DFT results

Ge-Ge + O complex at a regular bond near the nitrided GeO2/Ge(001) interface, z = 1.1 Å into Ge, with z = 0 at interface 2 by HSE06 (remark: one site in one model; one charge is only metastable; the defect moves or rebonds away from this site; this method missed its lab check) → thermodynamic charge-state transition energy (+1/0) from the top of the germanium valence band -1.24 eV